Calculated properties

r2SCAN+rVV10 run on single Sr atom on freestanding 1T-HfS₂ monolayer with two S vacancies at nearest sites on opposite faces, at its adsorption site (remark: the spin state depends on the k-mesh) finished: Hirshfeld moment of Sr = 0.04 μB, net spin moment = 2 μB